DFT results

formula; space group; method; result
Rh4HfY3; P4/mmm; r2SCAN; "principal component of the electric field gradient at the hafnium site 4.30 ×10²¹ V/m²; EFG asymmetry parameter η at the Hf site 0.00; unsigned quadrupole coupling constant (QCC) of Hf 351 MHz; max. NQR freq. (Hf) 75.1 MHz"
Mn2IBr3; P-3m1; r2SCAN+U+rVV10; "principal component of the electric field gradient at the iodine site 1.20 ×10²¹ V/m²; EFG asymmetry parameter η at the I site 0.00; unsigned quadrupole coupling constant (QCC) of I 19.9 MHz; max. NQR freq. (I) 5.97 MHz; principal component of the electric field gradient at the bromine site -4.41 ×10²¹ V/m²; EFG asymmetry parameter η at the Br site 0.48"